Calculated properties

formula, case, functional, remark, result
"Pca2₁ HfO2 with 6.25% Y on cation sites, compensated by vacancies on 1.56% of O sites", "single-domain (111) epitaxial film at -3% in-plane biaxial strain, single Hf30Y2O63 SQS, 1 ∥ long axis, 3 ∥ polarization defined relative to the fluorite phase", r2SCAN+rVV10, not checked against measurements, piezoelectric coefficient e33 -1.99 C m⁻²; piezoelectric coefficient e31 -0.78 C m⁻²; piezoelectric coefficient e32 -1.61 C m⁻²; piezoelectric coefficient e15 -0.04 C m⁻²; piezoelectric coefficient e24 0.76 C m⁻²
polar orthorhombic (Pca21) HfO2 with La on 6.25% of the cation sites and compensating vacancies on 1.56% of the O sites, "(001) film at -2% biaxial strain, one quasi-random Hf30La2O63 cell, single domain, axis 1 the long one and 3 along the polarization as counted from fluorite", r²SCAN, not checked against measurements, piezoelectric coefficient e33 -0.73 C m⁻²; piezoelectric coefficient e31 -1.10 C m⁻²; piezoelectric coefficient e32 -1.54 C m⁻²; piezoelectric coefficient e15 -0.10 C m⁻²; piezoelectric coefficient e24 0.73 C m⁻²
Si-doped wurtzite Al0.75Sc0.25N with Si on 6.25% of cation sites and charge-compensating vacancies on 2.08% of cation sites, "(0001) film, ε_xx = ε_yy = +1%, single SQS cell (Al32Sc12Si3N48), single ferroelectric domain", r2SCAN+rVV10, not checked against measurements, "piezoelectric coefficient e33 2.52 C m⁻²; piezoelectric coefficient e31 -0.55 C m⁻²; piezoelectric coefficient e15 -0.20 C m⁻²; piezoelectric stress constant e31,f of a clamped thin film -1.90 C m⁻²"
polar o-HfO2 with 12.5% of the cations replaced by Ti, "single-domain (001) epitaxial film at 0% in-plane biaxial strain, single Hf28Ti4O64 SQS, 1 ∥ long axis, 3 ∥ polarization defined relative to the fluorite phase", LDA, not checked against measurements, piezoelectric coefficient e33 -1.60 C m⁻²; piezoelectric coefficient e31 -1.93 C m⁻²; piezoelectric coefficient e32 -1.66 C m⁻²; piezoelectric coefficient e15 -0.34 C m⁻²; piezoelectric coefficient e24 0.82 C m⁻²